1. V2Co3 (space group P21/m): hybrid DFT (HSE06) volume per atom 11 Å³ per atom
2. Au3Cu8 (space group C2/m): PET-OMat-S (machine-learned potential) volume per atom 14 Å³ per atom
3. RbHgBr3 (space group C2/m): hybrid DFT (HSE06) volume per atom 39 Å³ per atom
4. ordered Sn0.5Si0.5Pb2 (space group Cm): SevenNet-l3i5 (machine-learned potential) (remark: doubtful: it relaxed to a cell whose proportions differ from the given one's by over 8%) volume per atom 38 Å³ per atom
5. Cs2MgBrCl3 (space group Immm): revPBE0 volume per atom 35 Å³ per atom
6. Mg2ZnSi (space group Amm2): DFT (PBEsol) volume per atom 19 Å³ per atom
7. V6Cr5In (space group Immm): DFT (r2SCAN) volume per atom 13 Å³ per atom
8. ScZrGe4 (space group Amm2): DFT (PBEsol) volume per atom 18 Å³ per atom
9. Y6Ir3CoNi2Zn3 (space group Imm2): DFT (PBEsol) volume per atom 19 Å³ per atom
10. Fe3Co8Ni2 (space group C2/m): DFT (PBEsol) volume per atom 11 Å³ per atom
11. BaLuCuS3 (space group Cmcm): DFT (PBEsol) volume per atom 22 Å³ per atom
12. RhIr3 (space group Fmmm): DFT (PBEsol) volume per atom 14 Å³ per atom
13. PtCuAl (space group P-3m1): DFT (PBEsol) volume per atom 14 Å³ per atom
14. La2SnPbO2 (space group P4mm): DFT (PBEsol) volume per atom 23 Å³ per atom
15. Ag2Sn3Se8 (space group C2/m): r2SCAN+rVV10 volume per atom 26 Å³ per atom
16. Ba2BiNbO6 (space group C2/m): DFT (PBEsol) volume per atom 15 Å³ per atom